When the reaction [C2H3O2]* + TiCl4 → Cl* + [C2H3O2]TiCl3* at a full inhibitor layer of acetic acid (bound by AcOH → C2H3O2* + ½ H2; 7.6 per nm²) on clean (0001) facet of Ru (1.57 nm² cell, gas at 10 Pa) is calculated with transition-state theory on optB88-vdW//r²SCAN+rVV10 (remark: not checked against measurements; with estimated vibrations), the log10 of the reactive sticking probability at 250 °C is -17.1. When the first intermediate in the aqueous oxidation of the Ge-Si bond of Ge(GeH3)(SiH3)(OH)-SiH3 (a cluster model of SiGe) by peracetic acid (3 further explicit waters, etchant at 1 mol/L, multistep oxidation; at this point: with the bond whole) is calculated with ωB97M-V/SMD//B3LYP-D4, the Wiberg index of the scissile Ge–Si bond to the leaving group is 0.91, the IAO net charge q(Ge) of the central atom is 0.29 e and the q_IAO(leaving Si) is 0.57 e. When an In atom (neighbours O at 2.06, 2.06, 2.11 and 2.14 Å; nearest metal Zn at 3.19 Å; 2.31 Å from the defect) at an O vacancy (charge +2; the missing O was bonded to 2 In and 1 Ga; nearest metals In at 2.3 Å, In at 2.4 Å, Ga at 2.6 Å, Zn at 3.4 Å and Ga at 3.5 Å) in amorphous In-Ga-Zn-O (In:Ga:Zn = 3:1:2) is calculated with DFT-r2SCAN (remark: not checked against measurements; a learned potential made the glass; without the cell's charged background, about 0.2 eV higher per unit of positive charge; with the core hole its sign may differ), the initial-state ΔBE(In 1s) vs. the In mean in the defect-free film is 0.97 eV and the initial-state contribution to the In 1s binding energy shift, referenced to the same atom with no defect present is 0.61 eV. We ran PBEsol on r²SCAN geometries on slip by 1/2[1-10] on (111) in BN [F-43m] (in the shuffle set, with 10×10²⁰ free holes per cm³) (remark: not checked against measurements) and found that its unstable stacking fault energy γ_usf with in-plane relaxation also allowed is 6402 mJ/m².